Calculated properties

[GGA-PBEsol] FeSi-type RuSi, at 3 GPa: lowest optical phonon at the zone centre (negative if imaginary) = 165.9 cm⁻¹